| Crystal | Space group | Case | Method | Remark | Result |
|---|---|---|---|---|---|
| gaseous SnMe3Ph | - | name: trimethyl(phenyl)tin | binary-encounter-Bethe (BEB) theory on G0W0 levels//ωB97X-D3(BJ) | not checked against measurements | electron-impact total ionization cross section (TICS) at 10 eV 0.369 Å²; electron-impact total ionization cross section (TICS) at 12 eV 1.88 Å²; electron-impact total ionization cross section (TICS) at 15 eV 5.05 Å²; electron-impact total ionization cross section (TICS) at 20 eV 11.6 Å²; electron-impact total ionization cross section (TICS) at 30 eV 20.7 Å²; electron-impact total ionization cross section (TICS) at 50 eV 27.4 Å² |
| amorphous In-Ga-Zn oxide (In:Ga:Zn = 2:1:3) | - | Zn atom (bonded to 5 O at 1.95 to 2.18 Å), defect-free, quenched sample 5 | DFT (r2SCAN) | such values missed their lab check; a learned potential made the glass | zinc-67 quadrupolar coupling C_Q -26.9 MHz; EFG asymmetry parameter η 0.72 |
| wurtzite GaN with Cr on 25% of the cation sites | - | stress-free, one quasi-random Ga36Cr12N48 cell | hybrid DFT (HSE06) | the same calculation in r2SCAN+rVV10 missed its lab check; an electronic state is unsure | optical dielectric constant normal to the c-axis 7.59; εzz^∞ (z ∥ c) 6.51 |
| CH₃ on the Al-terminated RuAl(100) surface with a precoverage of 2.5 EtCp per nm² | - | 1.61 nm² of surface per periodic cell | r²SCAN+rVV10//rev-vdW-DF2 | the same calculation in rev-vdW-DF2 missed its lab check on clean surfaces; the layer rearranges into a higher form than its reference, and a lower one may exist; the search may have missed a lower arrangement of the layer; the clean surface's cell may differ in width | ΔE_ads relative to the clean surface (positive = weaker adsorption) 0.43 eV |
| one Au adatom on Si(111):Cl (one Cl on each surface Si) | - | - | r²SCAN+rVV10 | the adatom is metastable, as it's lower once it enters or rearranges the surface; may depend on the cell and k-mesh | distance to the closest Si atom at the energetically most favorable site 2.49 angstrom; height above the topmost atom of the clean surface at the most stable adsorption site -0.66 angstrom; QTAIM (Bader) charge at the minimum-energy site -0.19 e; Hirshfeld spin moment (absolute value) of the adsorbed atom at its global-minimum adsorption site 0.00 Bohr magnetons |
| reaction Ni(CH3CH(CH3)NC(CH3)NC(CH3)CH3)(iPr-amd)* → Ni(iPr-amd)* + CH3CH(CH3)NC(CH3)NC(CH3)CH3* on Al-terminated NiAl(100) | - | iPr-amd: N,N'-diisopropylacetamidinate | optB88-vdW//rev-vdW-DF2 | this method puts whole depositions too far uphill | reaction energy relative to isolated adsorbed species, without coadsorbate interactions -1.28 eV |
| the aqueous cleavage of the Si-H bond of SiF3-H by HF2⁻ with NH4⁺ | - | 3 further explicit waters, etchant at 1 mol/L, its parts already together, an alternative to the lowest path found, associative path | ωB97M-V/SMD//B3LYP-D4 | this method missed its lab check; rough, as a constrained structure stands in for a saddle | largest free energy barrier at 25 °C measured from the reactants or any preceding minimum 32.7 kJ mol⁻¹ |
| Pd2Al3 | P-3m1 | free-standing 0.8 nm thick (10-10) film, 7 atomic layers, both faces Al-terminated, 300 K, current along [0001] | RPBE on rescaled r²SCAN geometries | not checked against measurements | width-normalized ballistic conductance 3.33 G₀/nm; G_ballistic/A 0.317 ×10¹⁵ S/m²; ratio of ballistic conductance per cross-sectional area to that of the bulk 0.695; conductivity relative to bulk at the same constant relaxation time 0.557 |
| amorphous phase of In-Ga-Zn-O with 1:2:1 cation stoichiometry | - | Ga atom (bonded to 5 O at 1.85 to 2.30 Å), quenched structure 8, no defects | DFT (r2SCAN) | such values missed their lab check; a learned potential made the glass | ⁷¹Ga C_Q 21.4 MHz; EFG asymmetry parameter η 0.79 |
| OH-terminated α-cristobalite SiO₂(101) bearing 4.9 single Si–OH groups per square nanometer | - | O atom (in C9H17N2O3Zr; bonded to 2 O) of the adsorbed product of the step O-Zr(C5H5)(NMe2)2* + O3 → O-Zr(C5H5)(NMe2)(NMeCH2-OOOH)* (earlier: ZrCp(NMe2)3 binds at O-H and loses NMe2 as HNMe2), surface coverage 0.61 nm⁻² | r²SCAN+rVV10 | the product may have lower forms | d_O-O 1.43 angstrom; vertical distance above the highest heavy atom of the adsorbate-free surface 1.1 angstrom |
| amorphous gallium zinc oxide with an atomic Ga:Zn ratio of 1:1 | - | O atom (neighbours Ga at 1.81 Å (which has 4 O), Ga at 1.83 Å (4 O), Zn at 2.04 Å (4 O); 2.28 Å from the defect) at an O vacancy (charge +2; the missing O was bonded to 1 Ga and 3 Zn; nearest metals Zn at 2.0 Å, Zn at 2.3 Å, Zn at 2.5 Å, Ga at 3.2 Å and Ga at 3.2 Å), 1 eV line broadening, absolute energy scale set by the measured peak of ZnO | r²SCAN with half a core hole | not checked against measurements; a learned potential made the glass; includes a lasting rearrangement of the glass | cross section at the 1st of 4 maxima in the O K-edge NEXAFS spectrum 0.99 Mb; O K-edge XANES peak height (absolute cross section, 2nd of 4 peaks) 0.82 Mb; O K-edge NEXAFS cross section at the 3rd of 4 maxima 0.87 Mb; absolute height of the 4th of 4 oxygen K-edge XAS peaks 0.50 Mb |
| amorphous phase of In-Ga-Zn-O with 1:1:4 cation stoichiometry | - | Ga atom (bonded to 4 O; 3.32 Å from the defect) at interstitial H (charge -1; as H on metal; nearest metals Zn at 1.6 Å, Ga at 2.2 Å, Ga at 2.6 Å, Ga at 3.0 Å and Zn at 3.1 Å) | HSE06 on r²SCAN geometries | such values missed their lab check; a learned potential made the glass; usually not the lowest form at this charge; includes a lasting rearrangement of the glass | ⁷¹Ga C_Q 14.8 MHz |